Simulation summary

Q: What does r2SCAN+rVV10 give for Bi2I5Cl (P1)?
A: The hole Fröhlich coupling constant α is 2.61, the hole Fröhlich polaron binding energy E$_{pol}$ is 46.4 meV, the average LO phonon energy is 17 meV and the ε$_{static}$ (polaron model input) is 12.5.